Computed values

We ran r²SCAN+rVV10 on Hg3ZrTe2Br6 (R-3m, rhombohedral) (ISPIN = 1) and found that its V/N is 33.7 A^3/atom. When LaAlH6 (R-3m, rhombohedral) is calculated with DFT (r2SCAN), the V/N is 9.7 A^3/atom.